Simulation summary

According to r2SCAN meta-GGA, crystalline GaAlAs2 (P-4m2) with 3.4×10²⁰ cm⁻³ of Zn impurities at 3.12% Al-site occupancy (non-SOC calculation, ordered alloy host at its undoped r2SCAN lattice constants, periodic neutral impurity array) (remark: not checked against measurements) has a Fermi level penetration into the valence band (rigid bands of the pure host, same hole density) of 0.122 eV and a g(EF) of the undoped host in the rigid-band model at equal hole concentration of 4.7e+21 per eV per cm³.
According to LAK on r2SCAN+rVV10 geometries, Sb-substituted 2H-MoSe2 (P63/mmc, 6.25% of the Se sublattice, 2.0×10²¹ dopants/cm³) (neutral dopants periodically arranged in the layered bulk, cell fixed to the undoped r2SCAN+rVV10 one, spin-orbit interaction omitted) (remark: not checked against measurements; the sampled k-points may miss some valleys) has an εv − εF for the undoped host with a jellium background at matched hole concentration of 0.471 eV.
At the r2SCAN on r2SCAN+rVV10 geometries level, 2H-MoS2 (P63/mmc) with P on 1.56% of the S sites (5.8×10²⁰ cm⁻³) (bulk layered crystal, periodic array of neutral dopants, at the undoped r2SCAN+rVV10 lattice, no spin-orbit coupling) (remark: not checked against measurements) shows a Fermi level penetration into the valence band (rigid bands of the pure host, same hole density) of 0.321 eV and a g(EF) of the undoped host in the rigid-band model at equal hole concentration of 2.9e+21 per eV per cm³.
According to TASK on r2SCAN+rVV10 geometries, P-doped γ-InSe (space group R3m), 6.25% P on the Se sublattice, 1.1×10²¹ cm⁻³ (layered bulk, q = 0 dopants in a periodic supercell, site adjacent to 3 In on the −z side of its layer, cell fixed at the host r2SCAN+rVV10 lattice, dopant site 3m, spin-orbit coupling not included) (remark: not checked against measurements; another form is close in energy, and other methods may prefer it) has an εv − εF for the undoped host with a jellium background at matched hole concentration of 0.481 eV.
At the HSE06 on r2SCAN geometries level, C-doped BP (F-43m, 6.25% of P sites substituted, 2.7×10²¹ cm⁻³) (periodically repeated neutral dopants, lattice constants fixed at the undoped r2SCAN values, no SOC) (remark: not checked against measurements) shows a Fermi level penetration into the valence band (rigid bands of the pure host, same hole density) of 0.554 eV and a g(EF) of the undoped host in the rigid-band model at equal hole concentration of 7.7e+21 per eV per cm³.
According to r2SCAN meta-GGA, B-doped 3C-SiC (F-43m, 7.6×10²⁰ cm⁻³, 1.56% of Si sites substituted) (periodically repeated neutral dopants, lattice constants fixed at the undoped r2SCAN values, no SOC) (remark: not checked against measurements) has a VBM position above EF of 0.100 eV and a depth of EF below the CB edge of 1.787 eV.
At the HSE06 on r2SCAN geometries level, Li-doped ZnTe (F-43m, 6.25% of Zn sites substituted, 1.1×10²¹ cm⁻³) (periodic doping, neutral charge state, lattice vectors held at pristine r2SCAN+rVV10 values, SOC off) (remark: not checked against measurements) shows an εv − εF for the undoped host with a jellium background at matched hole concentration of 0.260 eV.
At the LAK on r2SCAN geometries level, crystalline InAlP2 (P-4m2) with 6.8×10²⁰ cm⁻³ of Zn impurities at 6.25% In-site occupancy (non-SOC calculation, ordered alloy host at its undoped r2SCAN lattice constants, periodic neutral impurity array) (remark: not checked against measurements) shows a VBM position above EF of 0.191 eV and a depth of EF below the CB edge of 2.503 eV.
According to r2SCAN meta-GGA, BAs (F-43m) with Ge on 1.56% of the As sites (5.7×10²⁰ cm⁻³) (periodic array of neutral dopants, at the undoped r2SCAN lattice, no spin-orbit coupling) (remark: not checked against measurements) has an εv − εF for the undoped host with a jellium background at matched hole concentration of 0.252 eV.
At the r2SCAN meta-GGA level, BAs (F-43m) with Be on 1.56% of the B sites (5.7×10²⁰ cm⁻³) (periodic array of neutral dopants, at the undoped r2SCAN lattice, no spin-orbit coupling) (remark: not checked against measurements) shows an εv − εF for the undoped host with a jellium background at matched hole concentration of 0.252 eV.
At the r2SCAN meta-GGA level, Si3Ge (P-4m2) with Be on 2.08% of the Si sites (7.5×10²⁰ cm⁻³) (ordered alloy, periodic array of neutral dopants, site beside 2 Si and 2 Ge, at the undoped r2SCAN lattice, site symmetry mm2, no spin-orbit coupling) (remark: not checked against measurements; another form is close in energy, and other methods may prefer it) shows a VBM position above EF of 0.395 eV and a depth of EF below the CB edge of 0.865 eV.
According to HSE06 on r2SCAN geometries, Si-substituted InSb (F-43m, 3.12% Si occupancy on the Sb site, 4.5×10²⁰ cm⁻³) (periodic doping, neutral charge state, lattice vectors held at pristine r2SCAN+rVV10 values, SOC off) (remark: not checked against measurements) has an εv − εF for the undoped host with a jellium background at matched hole concentration of 0.205 eV.